Calculated properties

formula & symmetry & case & method & result \\
\hline
SrCo₄O₈ & C2/m & at 600 K & r2SCAN+U & median speed (heat carriers along the best direction) 3.5 km/s; median lifetime (heat carriers along the best direction) 2.4 ps \\
layered lithium chromium oxide & R3̄m & at 300 K & r2SCAN+U & median speed (heat carriers along the worst direction) 2.6 km/s; median lifetime (heat carriers along the worst direction) 3.8 ps \\
PtSnS₄ & P2/m & at 600 K & r2SCAN+rVV10 & median speed (heat carriers along the best direction) 2.8 km/s; median lifetime (heat carriers along the best direction) 13 ps \\
hexagonal lanthanum(III) bromide & - & at 300 K & r2SCAN+rVV10 & median speed (heat carriers along the best direction) 1.4 km/s; median lifetime (heat carriers along the best direction) 4.5 ps \\
ilmenite potassium metaantimonate & - & at 600 K & r²SCAN & median speed (heat carriers along the best direction) 2.5 km/s; median lifetime (heat carriers along the best direction) 4.4 ps \\
CaPtGeO₆ & P3̄1c & at 600 K & r²SCAN & median speed (heat carriers along the best direction) 2.4 km/s; median lifetime (heat carriers along the best direction) 5.2 ps \\
CsFe(SO₄)₂ & P3̄ & at 300 K & r2SCAN+U & median speed (heat carriers along the best direction) 2.0 km/s; median lifetime (heat carriers along the best direction) 2.5 ps \\
silver indium tungstate & C2/c & at 300 K & r²SCAN & median speed (heat carriers along the best direction) 2.0 km/s; median lifetime (heat carriers along the best direction) 11 ps \\
Ag₂Sc₂ZrS₆ & P3̄1m & at 300 K & r²SCAN & median speed (heat carriers along the worst direction) 2.2 km/s; median lifetime (heat carriers along the worst direction) 1.1 ps \\
sigma-Ta₂Al & P4₂/mnm & at 300 K & r²SCAN & median speed (heat carriers along the worst direction) 1.9 km/s; median lifetime (heat carriers along the worst direction) 57 ps \\
Sr₂ZnBiAs & Cmc2₁ & at 300 K & r2SCAN+rVV10 & median speed (heat carriers along the best direction) 1.2 km/s; median lifetime (heat carriers along the best direction) 9.2 ps \\
MnRh₂Te₂Se₂ & C2/m & at 600 K & r²SCAN & median speed (heat carriers along the best direction) 1.7 km/s; median lifetime (heat carriers along the best direction) 3.2 ps \\
alpha-beryllium chloride & - & at 300 K & r2SCAN+rVV10 & median speed (heat carriers along the worst direction) 1.5 km/s; median lifetime (heat carriers along the worst direction) 6.1 ps \\
Mo2SeS3 & P3m1 & at 300 K & r2SCAN+rVV10 & median speed (heat carriers along the worst direction) 1.6 km/s; median lifetime (heat carriers along the worst direction) 96 ps \\
TaS4 & C2/c & at 600 K & r2SCAN+rVV10 & median speed (heat carriers along the best direction) 3.3 km/s; median lifetime (heat carriers along the best direction) 8.6 ps \\
BaFe₂(PO₄)₂ & P1 & at 600 K & r2SCAN+U & median speed (heat carriers along the best direction) 2.1 km/s; median lifetime (heat carriers along the best direction) 1.9 ps \\